Calculated properties

Calculations on the (001) face of karrooite (magnesium dititanate) (d_slab = 15.0 Å) with r²SCAN yield an EA of 3.65 eV.

With PBE0@PBE, we obtain for a nanosheet of ordered InTe₀.₂₅Se₀.₂₅S₀.₅ (space group Cm) (number of layers: 1) (remark: doubtful) an EA of 3.85 eV.

Calculations on the (112̄0) Li₄CdP₂ surface (space group R3̄m) (d_slab = 8.7 Å) with r²SCAN yield an EA of 3.13 eV.

Calculations on a nanosheet of MgSnBr₆ with HSE06 yield an EA of 5.08 eV.

With GGA-PBE, we obtain for Si replacing Bi in a sheet of bismuth telluroiodide (in-plane strain ε_xx = ε_yy = +0.75%, 8.33% Si) (remark: doubtful) an EA of 4.86 eV.

With r²SCAN, we obtain for the (010) ordered AlP₀.₆As₀.₄ surface (space group Imm2) (d_slab = 9.8 Å) an EA of 4.53 eV.

Calculations on a (0001) film of Si3N4 (about 7 Å thick, with P for the outermost N) with GGA-PBEsol yield an EA of 4.36 eV.

Calculations on the (112̄0) B4 magnesium oxide surface (d_slab = 5.0 Å) with GGA-PBEsol yield an EA of 2.59 eV. In the lab, MgO (Fm-3m) shows an electron affinity of 1 eV.